## Ti2NbSn(110) surface [Ama2], film 6.4 angstroms in thickness
PET-OMat-S (machine-learned potential) results
γ_surf: 1.65 J/m2

## SnSi6C4Ge3 [P1], point defect B_Si (site 1 of 6), 1/18 substitution
PBEsol results
substitutional energy: 1.37 eV

## VMo [Pmmn]
r²SCAN results
DOS near E_F (about ±0.4 eV): 0.829 states/eV per atom

## La3Fe2Sn7 [P2/m], point defect Y_La (next to 4 Fe and 10 Sn), 1/6 substitution
WC results
remark: doubtful: it includes the strain energy of another functional's geometry
substitutional energy: 0.47 eV

## HfSnS2Te2 [P3m1], neutral point defect Te_S (next to 3 Hf), relative to the pure elements, supercell of 24 atoms
optB88-vdW results
E_form: 1.34 eV

## Cs2MgSnTe4(100) surface [I-42m], film 9.0 angstroms in thickness
r²SCAN results
γ_surf: 0.18 J/m2

## Ru7Ni3 [P-6m2]
TASK results
DOS near E_F (about ±0.4 eV): 0.999 states/eV per atom
electron spin polarization in an energy window around E_F: -30.90 %
maximum atom-resolved spin moment: 0.820 μB

## Al4Hf2NbC6 [R-3m], vanadium at the Hf position, 1/8 substitution
BEEF-vdW results
DOS near E_F (about ±0.4 eV): 0.199 states/eV per atom

## Au3Cu7(100) surface [C2/m], film 13.3 angstroms in thickness
PBEsol results
γ_surf: 1.57 J/m2

## Y2IrAuC [P4/mmm]
r²SCAN results
E_f: -0.84 eV/atom

## LiLuSTe(11-20) surface [P3m1], film 12.2 angstroms in thickness
TASK results
conduction band minimum below the vacuum level: 2.15 eV

## FeTi2Si2 [C2/m]
mBEEF results
DOS near E_F (about ±0.2 eV): 0.498 states/eV per atom